The (112) surface of Pd12AgBi3 (P4/mmm) was studied in r²SCAN, where its electron work function equals 4.5 eV.
Within r2SCAN+rVV10, a (1 1 1)-oriented Ag2 Se1 Te2 surface (R-3m, rhombohedral) is found to have an electron work function of 5.0 eV.